Calculated properties

| Crystal | Symmetry | Case | Theory | Remark | Result |
|---|---|---|---|---|---|
| monoclinic HfO2 | P21/c | Al on Hf's site next to W on Hf's site, in its lowest form at each charge | DFT-r2SCAN | not checked against measurements | lowest principal value of the elastic dipole (positive if it expands the crystal) (charge +1, Fermi level at the valence band top) -19.2 eV; middle principal value of the elastic dipole (positive if it expands the crystal) (charge +1, Fermi level at the valence band top) -15.4 eV; highest principal value of the elastic dipole (positive if it expands the crystal) (charge +1, Fermi level at the valence band top) -5.4 eV |
| O<sub>2</sub>Si | - | recoil event initiated on the silicon sublattice, α-quartz structure, bonded to 4 O, 180-atom cell at 0 K, kicked about 3° off [10-10], 50° from pointing at a bonded neighbour, on a line that passes 1.0 Å from the O atom 4.0 Å ahead, one trajectory after a recoil of 35.7 eV | r2SCAN molecular dynamics | - | distance of the struck atom from its site (at 3.59 fs) 0.55 Å; distance of the struck atom from its site (at 5.07 fs) 0.75 Å; distance of the struck atom from its site (at 7.4 fs) 1.06 Å; distance of the struck atom from its site (at 10.78 fs) 1.49 Å; distance of the struck atom from its site (at 16.22 fs) 2.11 Å; distance of the struck atom from its site (at 24.63 fs) 2.92 Å |